Q: What does rev-vdW-DF2 give for the dissociation of surface-bound SiHOC(CH3)(CHC(CH3)(O)) into surface-bound acetylacetonate (acac) and SiH on Sc/Si-terminated ScSi(010) (axes c < a < b) (acac: acetylacetonate)?
A: The O–Si distance in the transition state, breaking bond is 2.35 angstrom, the imaginary frequency of the transition state (magnitude, rigid slab) is 187 cm⁻¹, the transition-state net Bader charge of the adsorbate is -1.84 e and the ΔZPE‡ (forward) is -0.04 eV.